| formula | case | method | remark | segregation energy, E_seg = E(segregated) − E(most stable site in bulk Ru) [eV] |
|---|---|---|---|---|
| interstitial O at the asymmetric 77° grain boundary (9 -5 -4 -3)/(-3 8 -5 -7) in hcp Ru | site ranked 47 of 116 from the most stable by a learned potential, 1.09 solute atoms per nm² | r2SCAN | not checked against measurements | -1.03 |